Simulation summary

With PBEsol, we obtain for RuBi2AlO6 in #148 a density of 9.288 g/cm³, a mean distance to the nearest neighbour of 2.021 Å, a lattice constant a of 5.590 Å, a lattice constant c of 12.73 Å and a mean distance from the Ru site to its 6 nearest neighbours of 2.050 Å.
With rVV10, we obtain for SeO4 in #15 (remark: not the ground state) a density of 3.168 g/cm³, a lattice constant a of 8.458 Å, a lattice constant c of 6.705 Å, a β of the conventional cell of 110.3 ° and a mean distance from the Se site to its 4 nearest neighbours of 1.704 Å.
Calculations on CrMoP2 in #164 with r2SCAN yield a density of 6.534 g/cm³ and a mean distance to the nearest neighbour of 2.359 Å.
With r2SCAN, we obtain for Cd3BaO4 in #65 a density of 7.474 g/cm³, a mean distance to the nearest neighbour of 2.404 Å, a lattice constant a of 6.945 Å, a lattice constant b of 9.840 Å, a lattice constant c of 3.501 Å and a mean distance from the Ba site to its 6 nearest neighbours of 2.585 Å.
With PBEsol, we obtain for BaIrRhO6 in #162 (remark: doubtful) a density of 6.641 g/cm³.
Calculations on Ga4SSeTe4 in #160 with r2SCAN+rVV10 yield a density of 5.989 g/cm³, a mean distance to the nearest neighbour of 2.676 Å, a lattice constant a of 3.841 Å, a lattice constant c of 58.61 Å and a mean distance from the Ga site to its 6 nearest neighbours of 2.741 Å.
With HSE06+D3, we obtain for SbTeBr in #156 a density of 5.464 g/cm³, a mean distance to the nearest neighbour of 2.971 Å, a lattice constant a of 4.174 Å, a lattice constant c of 6.631 Å and a mean distance from the Te site to its 3 nearest neighbours of 2.945 Å.
Calculations on NbPtSe2Te2 in P-3m1 with r2SCAN+rVV10 yield a density of 7.930 g/cm³, a mean distance to the nearest neighbour of 2.659 Å, a lattice constant a of 3.714 Å, a lattice constant c of 12.29 Å and a mean distance from the Nb site to its 6 nearest neighbours of 2.805 Å.
With r2SCAN, we obtain for WCu3 in #225 ((001) biaxial strain, ε = -1.2%) a density of 12.35 g/cm³, a mean distance to the nearest neighbour of 2.539 Å, a shortest distance from Cu to its first shell of neighbours of 2.539 Å, a longest distance from Cu to its first shell of neighbours of 2.539 Å and a strain normal to the (001) plane of 2.389 %.
With r2SCAN, we obtain for SrLi2Pd in #63 a density of 3.660 g/cm³, a mean distance to the nearest neighbour of 2.791 Å, a lattice constant a of 4.280 Å, a lattice constant b of 10.96 Å, a lattice constant c of 8.047 Å and a mean distance from the Li site to its 6 nearest neighbours of 2.799 Å.
With r2SCAN, we obtain for Sc5Bi4Se in Immm a density of 7.319 g/cm³, a mean distance to the nearest neighbour of 2.923 Å, a lattice constant a of 4.160 Å, a lattice constant b of 5.932 Å, a lattice constant c of 20.96 Å and a mean distance from the Bi site to its 6 nearest neighbours of 2.979 Å.
With r2SCAN, we obtain for AuCuTe in #63 a density of 9.378 g/cm³, a mean distance to the nearest neighbour of 2.604 Å, a lattice constant a of 4.205 Å, a lattice constant b of 8.237 Å, a lattice constant c of 7.937 Å and a mean distance from the Te site to its 5 nearest neighbours of 2.607 Å.